* the reaction MoO2Cl2* → MoO2Cl* + Cl* on Mo(110) precovered with 6.2 O per nm², 1.12 nm² cell: harmonic transition-state theory on rev-vdW-DF2 (remark: this method missed its lab check on clean surfaces' barriers; the layer rearranges into a higher form than its reference, and a lower one may exist; an adsorbed state may be short-lived; it may split as it lands; no saddle, and the path may rise further; may be too fast, as any rise to the separated fragments isn't counted) log10 k_f(200 °C) in s⁻¹ 12.3, log10 k_f(300 °C) in s⁻¹ 12.4, log10 k_f(400 °C) in s⁻¹ 12.4
* elementary step NBN* + * → BN* + N* on Rh(211): harmonic transition-state theory on optB88-vdW//rev-vdW-DF2 (remark: the same calculation in rev-vdW-DF2 missed its lab check on barriers; the barrier may be too low, as DFT didn't follow the whole path) log10 k_f(200 °C) in s⁻¹ 6.0, log10 k_f(300 °C) in s⁻¹ 7.2, log10 k_f(400 °C) in s⁻¹ 8.1, log10(k_rev/s⁻¹) at 300 °C, per site at unit coverages 2.6
* reaction of adsorbed Si2H6 with adsorbed Br to form adsorbed SiH3SiH2 and adsorbed HBr on the Si-terminated (112) surface of WSi2 in the tetragonal structure: harmonic transition-state theory on rev-vdW-DF2 (remark: this method missed its lab check on barriers; a lower path, on which other bonds change too, may exist) base-10 logarithm of the per-site forward rate constant in s⁻¹ at 200 °C and unit coverages -0.5, base-10 logarithm of the per-site forward rate constant in s⁻¹ at 300 °C and unit coverages 1.7, base-10 logarithm of the per-site forward rate constant in s⁻¹ at 400 °C and unit coverages 3.2, log10(k_rev/s⁻¹) at 300 °C, per site at unit coverages 6.9
* the reaction SiH2SiH2* → 2 SiH2* on Si/Ti-terminated C54-TiSi2(131) (axes a < b < c): harmonic transition-state theory on rev-vdW-DF2 (remark: this method missed its lab check on barriers; the saddle has no imaginary mode on a rigid slab; the barrier may be too low, as DFT didn't follow the whole path) log10 k_f(200 °C) in s⁻¹ 10.8, log10 k_f(300 °C) in s⁻¹ 11.1, log10 k_f(400 °C) in s⁻¹ 11.3, log10(k_rev/s⁻¹) at 300 °C, per site at unit coverages 2.9
* surface decomposition of AlH(CH3)I* to AlH(CH3)* + I* on the Al termination of θ-CuAl2(001): harmonic transition-state theory on RPBE//rev-vdW-DF2 (remark: an earlier saddle may be higher) log10 k_f(200 °C) in s⁻¹ 11.0, log10 k_f(300 °C) in s⁻¹ 11.2, log10 k_f(400 °C) in s⁻¹ 11.4, log10(k_rev/s⁻¹) at 300 °C, per site at unit coverages 11.4, log10 of the reaction probability per gas-surface collision at 300 °C 0.0
* surface dissociation step CHC* + * → C2* + H* on N/Ti-terminated TiN(100): harmonic transition-state theory on rev-vdW-DF2 (remark: this method missed its lab check on barriers) log10 k_f(200 °C) in s⁻¹ -8.5, log10 k_f(300 °C) in s⁻¹ -4.9, log10 k_f(400 °C) in s⁻¹ -2.3, log10(k_rev/s⁻¹) at 300 °C, per site at unit coverages 9.0
* surface dissociation step AlBr2* + * → AlBr* + Br* on Al/Sc-terminated Al3Sc(111): harmonic transition-state theory on RPBE//rev-vdW-DF2 log10 k_f(200 °C) in s⁻¹ 11.6, log10 k_f(300 °C) in s⁻¹ 11.8, log10 k_f(400 °C) in s⁻¹ 11.9, log10(k_rev/s⁻¹) at 300 °C, per site at unit coverages 10.2
* SiCl2I2(ads) → SiClI2(ads) + Cl(ads) on Si-terminated tetragonal MoSi2(112): harmonic transition-state theory on rev-vdW-DF2 (remark: this method missed its lab check on barriers; an adsorbate has partly split; the path may rise further; the barrier may be far too high, as the path may not begin at the reactant's lowest pose; only an estimate, as no saddle converged) log10 k_f(200 °C) in s⁻¹ 8.2, log10 k_f(300 °C) in s⁻¹ 9.0, log10 k_f(400 °C) in s⁻¹ 9.6
* reaction SiO* → O* + Si* on Si-terminated Mo3Si(110): harmonic transition-state theory on rev-vdW-DF2 (remark: this method missed its lab check on barriers) log10 k_f(200 °C) in s⁻¹ 4.9, log10 k_f(300 °C) in s⁻¹ 6.2, log10 k_f(400 °C) in s⁻¹ 7.1, log10(k_rev/s⁻¹) at 300 °C, per site at unit coverages 7.7, log10 of the reaction probability per gas-surface collision at 300 °C 0.0
* cyclo[CCH(O)CHCHCH]* + O* → cyclo[CCCH(O)CHCH]* + OH* on Ru(10-15): harmonic transition-state theory on optB88-vdW//rev-vdW-DF2 (remark: the same calculation in rev-vdW-DF2 missed its lab check on barriers) base-10 logarithm of the per-site forward rate constant in s⁻¹ at 200 °C and unit coverages -3.0, base-10 logarithm of the per-site forward rate constant in s⁻¹ at 300 °C and unit coverages -0.2, base-10 logarithm of the per-site forward rate constant in s⁻¹ at 400 °C and unit coverages 1.7, log10(k_rev/s⁻¹) at 300 °C, per site at unit coverages 1.5
* reaction AlH2(CH3CH(CH3)O)* → AlH(CH3CH(CH3)O)* + H* on Al-terminated γ-TiAl(110): harmonic transition-state theory on RPBE//rev-vdW-DF2 (remark: the saddle has no imaginary mode on a rigid slab) log10 k_f(200 °C) in s⁻¹ 11.4, log10 k_f(300 °C) in s⁻¹ 11.7, log10 k_f(400 °C) in s⁻¹ 11.8, log10(k_rev/s⁻¹) at 300 °C, per site at unit coverages 8.5, log10 of the reaction probability per gas-surface collision at 300 °C 0.0
* reaction Mo((CH3)3CN)2(N(CH3)2)N* + H* → Mo((CH3)3CN)2N* + HN(CH3)2* on Mo/N-terminated β-Mo2N(001): harmonic transition-state theory on rev-vdW-DF2 (remark: this method missed its lab check on barriers; the program warned about an electronic state) base-10 logarithm of the per-site forward rate constant in s⁻¹ at 200 °C and unit coverages -3.5, base-10 logarithm of the per-site forward rate constant in s⁻¹ at 300 °C and unit coverages -0.5, base-10 logarithm of the per-site forward rate constant in s⁻¹ at 400 °C and unit coverages 1.5, log10(k_rev/s⁻¹) at 300 °C, per site at unit coverages 4.4
* elementary step *SiH3OC(CH3)(CHC(CH3)(O)) → *acac + *SiH3 over NiSi2(111) (Si-terminated), acac: acetylacetonate: harmonic transition-state theory on r²SCAN+rVV10//rev-vdW-DF2 (remark: the same calculation in rev-vdW-DF2 missed its lab check on barriers; a lower, chelated state may have been missed) log10 k_f(200 °C) in s⁻¹ 3.2, log10 k_f(300 °C) in s⁻¹ 5.0, log10 k_f(400 °C) in s⁻¹ 6.3
* scission of Rh(CH2CHCH2)* into Rh(CH2CHCH)* and H* on Si-terminated MnP-type RhSi(011) (cell axes ordered b < a < c): harmonic transition-state theory on RPBE//rev-vdW-DF2 (remark: the barrier may be too low, as DFT didn't follow the whole path) log10 k_f(200 °C) in s⁻¹ -0.9, log10 k_f(300 °C) in s⁻¹ 1.4, log10 k_f(400 °C) in s⁻¹ 3.1, log10(k_rev/s⁻¹) at 300 °C, per site at unit coverages 8.8
* elementary step CO2* + * → CO* + O* on Ir(111): harmonic transition-state theory on optB88-vdW//rev-vdW-DF2 (remark: the same calculation in rev-vdW-DF2 missed its lab check on barriers) log10 k_f(200 °C) in s⁻¹ 5.3, log10 k_f(300 °C) in s⁻¹ 6.2, log10 k_f(400 °C) in s⁻¹ 6.8, log10(k_rev/s⁻¹) at 300 °C, per site at unit coverages 1.4, log10 of the reaction probability per gas-surface collision at 300 °C -5.8
* surface reaction CHNH2_ads → CNH2_ads + H_ads on NiSi(010) terminated by both Ni and Si atoms (axis convention b < a < c): harmonic transition-state theory on rev-vdW-DF2 (remark: this method missed its lab check on barriers) log10 k_f(200 °C) in s⁻¹ 3.0, log10 k_f(300 °C) in s⁻¹ 5.0, log10 k_f(400 °C) in s⁻¹ 6.4, log10(k_rev/s⁻¹) at 300 °C, per site at unit coverages 6.2
* the reaction CCHCH2CH(O)CHC* + O* → CCHCH(O)CH2CC* + OH* on W(110): harmonic transition-state theory on optB88-vdW//rev-vdW-DF2 (remark: the same calculation in rev-vdW-DF2 missed its lab check on barriers) base-10 logarithm of the per-site forward rate constant in s⁻¹ at 200 °C and unit coverages -3.8, base-10 logarithm of the per-site forward rate constant in s⁻¹ at 300 °C and unit coverages -0.9, base-10 logarithm of the per-site forward rate constant in s⁻¹ at 400 °C and unit coverages 1.1, log10(k_rev/s⁻¹) at 300 °C, per site at unit coverages 2.8
* reaction Al(N(CH3)2)(acac)* → Al(acac)* + N(CH3)2* on Al-terminated RuAl(100), acac: acetylacetonate: harmonic transition-state theory on r²SCAN+rVV10//rev-vdW-DF2 (remark: the same calculation in rev-vdW-DF2 missed its lab check on barriers) log10 k_f(200 °C) in s⁻¹ -3.9, log10 k_f(300 °C) in s⁻¹ -0.8, log10 k_f(400 °C) in s⁻¹ 1.4, log10(k_rev/s⁻¹) at 300 °C, per site at unit coverages 10.3
* the reaction AlF3* → AlF2* + F* on Al/Rh-terminated RhAl(110): harmonic transition-state theory on RPBE//rev-vdW-DF2 log10 k_f(200 °C) in s⁻¹ 6.9, log10 k_f(300 °C) in s⁻¹ 8.0, log10 k_f(400 °C) in s⁻¹ 8.8, log10(k_rev/s⁻¹) at 300 °C, per site at unit coverages 11.1, log10 of the reaction probability per gas-surface collision at 300 °C 0.0
* MoO2Cl* → MoOCl* + O* on the Si-terminated Mo5Si3(110) surface: harmonic transition-state theory on RPBE//rev-vdW-DF2 (remark: the saddle has no imaginary mode on a rigid slab) log10 k_f(200 °C) in s⁻¹ 12.7, log10 k_f(300 °C) in s⁻¹ 12.9, log10 k_f(400 °C) in s⁻¹ 13.1, log10(k_rev/s⁻¹) at 300 °C, per site at unit coverages 10.0
* reaction Ni(Cp)* → Ni(cyclo[CCHCHCHCH])* + H* on Al/Ni-terminated NiAl(110): harmonic transition-state theory on RPBE//rev-vdW-DF2 log10 k_f(200 °C) in s⁻¹ -7.8, log10 k_f(300 °C) in s⁻¹ -4.2, log10 k_f(400 °C) in s⁻¹ -1.7, log10(k_rev/s⁻¹) at 300 °C, per site at unit coverages 6.3
* surface dissociation step CH3OH* + * → CH2OH* + H* on Co/Si-terminated CoSi2(110): harmonic transition-state theory on RPBE//rev-vdW-DF2 log10 k_f(200 °C) in s⁻¹ -1.5, log10 k_f(300 °C) in s⁻¹ 0.8, log10 k_f(400 °C) in s⁻¹ 2.5, log10(k_rev/s⁻¹) at 300 °C, per site at unit coverages 4.0, log10 of the reaction probability per gas-surface collision at 300 °C -14.3
* reaction HfI* → Hf* + I* on Si-terminated HfSi(210) (axes b < c < a): harmonic transition-state theory on r²SCAN+rVV10//rev-vdW-DF2 (remark: the same calculation in rev-vdW-DF2 missed its lab check on barriers) log10 k_f(200 °C) in s⁻¹ 0.8, log10 k_f(300 °C) in s⁻¹ 3.0, log10 k_f(400 °C) in s⁻¹ 4.6, log10(k_rev/s⁻¹) at 300 °C, per site at unit coverages 13.1
* decomposition of surface-bound SiHI3 to SiHI2* and I* on Ru/Si-terminated CsCl-type RuSi (110): harmonic transition-state theory on RPBE//rev-vdW-DF2 (remark: it probably has a faster way to split; DFT didn't follow the whole path; the reactant is unbound in this method, so this means little) log10 k_f(200 °C) in s⁻¹ 10.1, log10 k_f(300 °C) in s⁻¹ 10.5, log10 k_f(400 °C) in s⁻¹ 10.8
* reaction Ir(Me-amd)(CO)* → Ir(Me-amd)* + CO* on Si-terminated IrSi(011) (axes b < a < c), Me-amd: N,N'-dimethylacetamidinate: harmonic transition-state theory on optB88-vdW//rev-vdW-DF2 (remark: the same calculation in rev-vdW-DF2 missed its lab check on barriers) log10 k_f(200 °C) in s⁻¹ 0.2, log10 k_f(300 °C) in s⁻¹ 2.4, log10 k_f(400 °C) in s⁻¹ 3.9, log10(k_rev/s⁻¹) at 300 °C, per site at unit coverages 8.2